DFT results

We ran RPBE//rev-vdW-DF2 on CH3CH2I* → C2H5* + I* on Cp-precovered Mo(110) (2.3 Cp/nm²) (lateral cell area: 1.75 nm²) (remark: any barrier to entering the layer is left out) and found that its energy of the transition state relative to the gas-phase reactant is 0.23 eV.
When the HCOOH* → CHOH* + O* step on the (211) facet of Ir precovered with 1.6 hfac per nm² (1.82 nm² cell, hfac: hexafluoroacetylacetonate) is calculated with r2SCAN+rVV10//rev-vdW-DF2 (remark: the same calculation in rev-vdW-DF2 missed its lab check on clean surfaces' barriers; any barrier to entering the layer is left out), the energy of the transition state relative to the gas-phase reactant is -0.70 eV.
When the reaction Ru(C6H6)(chd)* → Ru(cyclo[CH2CHCHCHCHCH])(C6H6)* + H* on Ru(0001) precovered with 7.5 CO per nm² (1.59 nm² cell, chd: 1,3-cyclohexadiene) is calculated with r2SCAN+rVV10//rev-vdW-DF2 (remark: the same calculation in rev-vdW-DF2 missed its lab check on clean surfaces' barriers; any barrier to entering the layer is left out), the energy of the transition state relative to the gas-phase reactant is -1.15 eV.
When the reaction Cu(P(CH3)3)(acac)* → Cu(CH3C(O)CHC(CH2)O)(P(CH3)3)* + H* on Al-terminated θ-CuAl2(001) precovered with 21.9 Cu per nm² (1.83 nm² cell, acac: acetylacetonate) is calculated with RPBE//rev-vdW-DF2 (remark: the surface itself rearranges; counts from the reactant's rearranged layer; the top may be too high, as its layer is in a higher form than the reactant's; the layer is metastable), the energy of the transition state relative to the gas-phase reactant is 0.83 eV.